DFT results

crystal & symmetry & case & theory & result \\
\hline
KP3I4 & P21/c & - & r2SCAN+rVV10 & ρ_calc 3.75 g/cm³; formation energy with respect to competing phases 45 meV/atom; cohesive energy 2.59 eV per atom \\
FeMnLaBaO6 & R3 & - & r2SCAN+U & theoretical bandgap energy 1.44 eV \\
CoSnWO6 & Pbcn & - & r2SCAN+U+rVV10 & theoretical bandgap energy 2.27 eV \\
Rh5AlFeCu5O13 & P3m1 & - & r2SCAN+U & compression modulus 190 GPa \\
Be7Mg3H20 & P2_1 & - & r2SCANh & relative mass loss Δm/m0 for the first H2 release step 9.04 % \\
Ru2Mn & Cmcm & - & DFT-PBEsol & cell volume per atom 12.4 Å³/atom \\
Pd12Co4S7 & I-43m & double counting: fixed, bands: pbesol, kelvin: 600 & PBEsol+DMFT at 600 K with a fixed double counting & magnetic-ion contribution to the states at the poorer edge of the DMFT gap (0 if there is no gap or a wide band sets it) 0.00 % \\
ZrGa2O3 & P-3 & - & DFT-r2SCAN & magnetic moment 0.00 μB/atom \\